According to MS0, Y_{La} in FeLa2LiO6 (space group #148) (1-in-8 replacement) (remark: not the ground state; doubtful: it includes the strain energy of another functional's geometry) has a substitutional energy of 0.3 eV.